Nb5Ir4Pd intermetallic in No. 123, (110) face, slab thickness = 8.0 Å
functional: DFT-LDA
density of states within about 0.2 eV of the Fermi level: 0.924 states/eV per atom

HfTi2AlN in Cmcm, (110) surface, 11.9 Å film
functional: HSE06 hybrid DFT
density of states within about 0.2 eV of the Fermi level: 0.523 states/eV per atom

YAgCu intermetallic in No. 107, (110) face, slab thickness = 10.0 Å
functional: r2SCAN meta-GGA
density of states within about 0.2 eV of the Fermi level: 0.501 states/eV per atom

alpha-Np(001) surface, slab thickness = 3.5 Å
functional: r2SCAN+SOC
density of states within about 0.2 eV of the Fermi level: 4.124 states/eV per atom